Calculated properties

Calculations on the (001) surface of Sc2AlN3 (space group Immm) (18.5 Å film) with GGA-PBEsol yield an electron affinity of 2.78 eV.
Calculations on the Rb2LiRhCl6(10-10) surface (space group No. 164) (11.9 Å film) with PBE0@PBE yield an electron affinity of 2.62 eV.